Task: estimate the r2SCAN + spin-orbit coupling result for RbUO3I [P2_1/m, #11].
Answer: valence spin splitting 0.00 meV, valence spin splitting coefficient α 0.00 eV Å, conduction spin splitting 0.00 meV and conduction spin splitting coefficient α 0.00 eV Å